[SCAN] Cu2CoSnS4 (Fmm2), -1% biaxial strain in the (001) plane: magnetic moment per atom = 0.0 μB/atom
[SevenNet-0 (machine-learned potential)] O₂SeSrTi (No. 25): mean atomic volume = 18 Å^3/atom